First-principles data

PBEsol gives rhombohedral LaYGa2O6 (space group R32, No. 155) (under uniaxial strain of +1% in the [0001] direction) a mean transverse normal strain of -0.219 %. r2SCAN gives trigonal ordered Cd0.5Hg0.5Te (space group P3m1, No. 156) (under uniaxial strain of -3% in the [11-20] direction) a mean transverse normal strain of 0.980 %. PBEsol predicts that 4H-silicon carbide (space group P6_3mc, No. 186) (under uniaxial strain of -1.6% in the [0001] direction) has a mean transverse normal strain of 0.162 %. PBE predicts that rhombohedral In2CO (space group R-3m, No. 166) (under uniaxial strain of -1.6% in the [0001] direction) has a mean transverse normal strain of 0.351 %.